DFT results

r²SCAN predicts that CsAuF6 (space group R-3m) has a c-axis length of 7.977 Å, a calculated density of 4.963 g/cm3 and a mean distance to the closest neighbouring atom of 2.059 Å.